{"formula": "Be₄I₅Br₃", "sg": "P1, no. 1", "case": "under 0.5 GPa", "xc": "r2SCAN+rVV10", "hole mass (harmonic mean over directions) [m_e]": 2.394}
{"formula": "LaScO3", "sg": "Pnma", "case": "on the lattice of LaYO3", "xc": "DFT (PBE)", "hole mass (harmonic mean over directions) [m_e]": 1.619}
{"formula": "PbSnPSb", "sg": "R3m, no. 160", "xc": "r2SCAN+D3(BJ)", "hole mass (harmonic mean over directions) [m_e]": 0.269}
{"formula": "Pb₂ZrTiO₆ (PZT 50/50)", "sg": "R3m, no. 160", "xc": "r2SCAN+rVV10", "hole mass (harmonic mean over directions) [m_e]": 0.655}
{"formula": "Hf3ZrO8", "sg": "P1", "case": "-0.75% biaxial strain in the (001) plane", "xc": "DFT (PBE)", "hole mass (harmonic mean over directions) [m_e]": 1.963, "energy relative to the unstrained cell [meV/atom]": 1.893, "mean in-plane stress, positive in tension [GPa]": -3.258}
{"formula": "CuF₂ (copper(II) fluoride)", "case": "2D slab", "xc": "PBEsol+U", "hole mass (harmonic mean over directions) [m_e]": 2.004, "largest spin moment on one atom [μB]": 0.790}
{"formula": "CsLiCrO₄ (cesium lithium chromate)", "sg": "F4̄3m, no. 216", "xc": "AM05", "remark": "doubtful", "hole mass (harmonic mean over directions) [m_e]": 2.931}
{"formula": "SnGeS₂", "sg": "Pmn2₁, no. 31", "xc": "GLLB-SC", "hole mass (harmonic mean over directions) [m_e]": 0.358}
{"formula": "tantalum niobium oxide (TaNbO₅)", "sg": "I4mm, no. 107", "case": "under 6 GPa", "xc": "DFT (PBEsol)", "remark": "doubtful", "hole mass (harmonic mean over directions) [m_e]": 1.462}
{"formula": "lanthanum yttrium oxide (La₃YO₆)", "sg": "Pm, no. 6", "case": "-1.5% (001) biaxial strain", "xc": "DFT (r2SCAN)", "remark": "doubtful", "hole mass (harmonic mean over directions) [m_e]": 1.544}
{"formula": "6H-SiC", "sg": "P63mc", "case": "+3% uniaxial strain along [0001], other dimensions held", "expt.": "SiC (6H, P63mc): hole mass = 1 m_e (p-type, Hall measurements)", "xc": "r2SCAN+D3(BJ)", "hole mass (harmonic mean over directions) [m_e]": 0.653}
{"formula": "Cs₂SnBr₃I₃", "sg": "R3m, no. 160", "case": "+2% (112̄0) biaxial strain", "xc": "DFT (PBEsol)", "remark": "doubtful", "hole mass (harmonic mean over directions) [m_e]": 0.590}
{"formula": "hafnium tin oxide (HfSn₃O₈)", "sg": "C222, no. 21", "case": "lattice parameters set to HfTi₃O₈ values", "xc": "DFT (PBEsol)", "remark": "doubtful", "hole mass (harmonic mean over directions) [m_e]": 2.130}
{"formula": "Sc3Al2InN6", "sg": "Pmm2", "xc": "DFT (PBEsol)", "hole mass (harmonic mean over directions) [m_e]": 0.458}
{"formula": "tungsten molybdenum selenide (W₃MoSe₈)", "sg": "Pmm2, no. 25", "case": "-1.5% (010) biaxial strain", "xc": "rev-vdW-DF2", "remark": "doubtful", "hole mass (harmonic mean over directions) [m_e]": 1.046}
{"formula": "HfSi₂GeO₈", "sg": "Cm, no. 8", "xc": "DFT (LDA)", "hole mass (harmonic mean over directions) [m_e]": 4.184}
{"formula": "LiBiTiSnO₆", "sg": "R3, no. 146", "xc": "DFT (r2SCAN)", "hole mass (harmonic mean over directions) [m_e]": 2.324}
{"formula": "cesium lead oxide (Cs₂PbO₃)", "sg": "Cmc2₁, no. 36", "case": "under 2 GPa", "xc": "PBEsol+D3", "remark": "doubtful", "hole mass (harmonic mean over directions) [m_e]": 2.448}
{"formula": "CaCdS₂O₈", "sg": "Amm2, no. 38", "case": "uniaxial strain ∥ [100]: -1.2%", "xc": "DFT (LDA)", "remark": "doubtful", "hole mass (harmonic mean over directions) [m_e]": 2.916}
{"formula": "InBN₂", "sg": "P4̄m2, no. 115", "xc": "revPBE", "hole mass (harmonic mean over directions) [m_e]": 0.295, "shear modulus (Hill average) [GPa]": 104.2, "Young's modulus (Hill average) [GPa]": 264.6, "elastic constant C11 [GPa]": 358.6, "elastic constant C12 [GPa]": 61.22}
{"formula": "rhombohedral KNbO3", "sg": "R3m", "case": "+1% uniaxial strain along [11-20]", "xc": "DFT (r2SCAN)", "remark": "doubtful", "hole mass (harmonic mean over directions) [m_e]": 1.615}
{"formula": "Sn₄S₇Se", "sg": "Pm, no. 6", "xc": "PBE+D3(BJ)", "remark": "doubtful", "hole mass (harmonic mean over directions) [m_e]": 0.726}
{"formula": "magnesium zinc hafnium oxide (MgZnHf₂O₆)", "sg": "R3, no. 146", "xc": "DFT (PBEsol)", "remark": "doubtful", "hole mass (harmonic mean over directions) [m_e]": 2.120}
{"formula": "InPO₄ (indium phosphate)", "sg": "Pnma, no. 62", "xc": "DFT (PBEsol)", "remark": "doubtful", "hole mass (harmonic mean over directions) [m_e]": 2.163}
{"formula": "brookite (titanium dioxide)", "case": "uniaxial ε_[010] = +3%, ε_⊥ = 0", "expt.": "unstrained TiO2 (anatase, I41/amd): hole mass = 0.8 m_e", "xc": "GFN1-xTB (tight binding)", "hole mass (harmonic mean over directions) [m_e]": 2.286, "energy relative to the unstrained cell [meV/atom]": 6.340, "uniaxial stress, positive in tension [GPa]": 6.915}
{"formula": "hafnium zirconium tin oxide (HfZr₂SnO₈)", "sg": "Pmm2, no. 25", "xc": "PBEsol+U", "remark": "doubtful", "hole mass (harmonic mean over directions) [m_e]": 1.455}
{"formula": "Ga₄AlNAs₄", "sg": "I4̄m2, no. 119", "xc": "r2SCAN+D3(BJ)", "hole mass (harmonic mean over directions) [m_e]": 0.156}
{"formula": "alpha-sodium disulfide", "case": "uniaxial strain ∥ [112̄0]: +3%", "xc": "DFT (PBEsol)", "hole mass (harmonic mean over directions) [m_e]": 0.964, "energy relative to the unstrained cell [meV/atom]": 2.291, "uniaxial stress, positive in tension [GPa]": 1.319}
{"formula": "ScBiO₂Se", "sg": "I4mm, no. 107", "xc": "PW91", "hole mass (harmonic mean over directions) [m_e]": 0.469}
{"formula": "yttrium scandium gallium nitride (Y₃Sc₂GaN₆)", "sg": "P3m1, no. 156", "case": "+1.6% (112̄0) biaxial strain", "xc": "DFT (PBEsol)", "remark": "doubtful: the gap is so narrow that the bands may be inverted", "hole mass (harmonic mean over directions) [m_e]": 0.655}
{"formula": "Zn₃Se₂Te", "sg": "P6₃mc, no. 186", "xc": "DFT (r2SCAN)", "hole mass (harmonic mean over directions) [m_e]": 0.295}
{"formula": "calcium cadmium phosphide (CaCd₂P₂)", "sg": "P3̄m1, no. 164", "xc": "DFT (r2SCAN)", "hole mass (harmonic mean over directions) [m_e]": 0.207}